{"formula": "C40 TiSi2", "sg": "P6222", "xc": "r2SCAN meta-GGA", "one-dimensional rms displacement of Ti atoms at 0 K [Å]": 0.037, "one-dimensional rms displacement of Si atoms at 0 K [Å]": 0.049}
{"formula": "Zr6CoAs2", "sg": "P-62m", "xc": "r2SCAN meta-GGA", "one-dimensional rms displacement of Zr atoms at 0 K [Å]": 0.036, "one-dimensional rms displacement of Co atoms at 0 K [Å]": 0.044, "one-dimensional rms displacement of As atoms at 0 K [Å]": 0.038}
{"formula": "Ca2MgBiN", "sg": "P4/mmm", "xc": "r2SCAN meta-GGA", "one-dimensional rms displacement of Ca atoms at 0 K [Å]": 0.050, "one-dimensional rms displacement of Mg atoms at 0 K [Å]": 0.064, "one-dimensional rms displacement of Bi atoms at 0 K [Å]": 0.034, "one-dimensional rms displacement of N atoms at 0 K [Å]": 0.059}
{"formula": "CoGaV3Se8", "sg": "R3m", "xc": "r2SCAN meta-GGA", "one-dimensional rms displacement of Co atoms at 0 K [Å]": 0.044, "one-dimensional rms displacement of Ga atoms at 0 K [Å]": 0.041, "one-dimensional rms displacement of V atoms at 0 K [Å]": 0.042, "one-dimensional rms displacement of Se atoms at 0 K [Å]": 0.041}
{"formula": "sphene (CaTiSiO5)", "sg": "C2/c", "xc": "r2SCAN meta-GGA", "one-dimensional rms displacement of Ca atoms at 0 K [Å]": 0.053, "one-dimensional rms displacement of Ti atoms at 0 K [Å]": 0.040, "one-dimensional rms displacement of Si atoms at 0 K [Å]": 0.040, "one-dimensional rms displacement of O atoms at 0 K [Å]": 0.055}
{"formula": "SrCa2BiN", "sg": "P4/mmm", "xc": "r²SCAN+rVV10", "one-dimensional rms displacement of Sr atoms at 0 K [Å]": 0.042, "one-dimensional rms displacement of Ca atoms at 0 K [Å]": 0.054, "one-dimensional rms displacement of Bi atoms at 0 K [Å]": 0.035, "one-dimensional rms displacement of N atoms at 0 K [Å]": 0.061}
{"formula": "NiAs-type CuSn", "sg": "P63/mmc", "xc": "r2SCAN meta-GGA", "one-dimensional rms displacement of Cu atoms at 0 K [Å]": 0.046, "one-dimensional rms displacement of Sn atoms at 0 K [Å]": 0.040}
{"formula": "SrFeP2O7", "sg": "P2_1/c", "xc": "r²SCAN+U", "one-dimensional rms displacement of Sr atoms at 0 K [Å]": 0.042, "one-dimensional rms displacement of Fe atoms at 0 K [Å]": 0.044, "one-dimensional rms displacement of P atoms at 0 K [Å]": 0.041, "one-dimensional rms displacement of O atoms at 0 K [Å]": 0.059}